According to DFT-PBEsol, the (100) tetragonal Fe$_{4}$ZrHfSi$_{2}$ surface (space group P4/mmm) (no spin) (remark: may be polar) has a surface formation energy of 2.44 J m-2.